{"compound": "monoclinic Nb₂RbPSe₁₀", "space_group": "Pc, no. 7", "method": "r²SCAN+rVV10", "normalized first moment of the occupied Se 4p projected density of states about the VBM [eV]": -3.29}
{"compound": "hexagonal SnTi₄C₂Se", "space_group": "P6̄m2, no. 187", "method": "r2SCAN meta-GGA", "formation energy per atom [eV/atom]": -1.00}